Computed values

DFT (LDA) gives Co2PdPt (space group P4/nmm, No. 129) an atomic volume of 12 Å^3/atom.

HSE12s+SOC predicts that MgScIr4 (space group F-43m) (-1% uniaxial strain along [111]) has a calculated E_gap of 0.0 eV.

DFT-HSE06 gives delafossite YCuO2 (space group R-3m) (+2.4% biaxial strain in the (10-10) plane, other dimensions held) a calculated E_gap of 3.9 eV. Experiment gives unstrained YCuO2 (phase not stated) an optical gap of 3.5 eV.

MS1 gives Fe2GeRh3 (space group P-3m1, No. 164) an electronic DOS in a window of about ±0.4 eV centered on the Fermi energy of 0.703 states/eV per atom, a spin polarization near the Fermi level of -52.80 % and a largest atomic spin magnetic moment of 3.270 μ_B.

DFT-r2SCAN predicts that Ga2Hf3 (space group P4/mbm, No. 127) ((001)-plane biaxial strain: +1%) has a cell parameter a of 7.298 angstrom, a cell parameter along the c axis of 3.600 angstrom, a mass density of 11.69 g/cc, a mean NN distance of 2.694 angstrom, a min. Ga–1NN distance of 2.547 angstrom and a longest Ga bond length in the first coordination shell of 2.892 angstrom.

DFT-HSE06 gives SbSc2Sn (space group Cmcm, No. 63) a calculated E_gap of 0.0 eV.

TASK predicts that STe3Zn4 (space group P-43m, No. 215) has a m_e* of 0.28 m₀.

PET-OMAD-S (machine-learned potential) predicts that B5N2PSb2 (space group Imm2, No. 44) has an atomic volume of 11 Å^3/atom.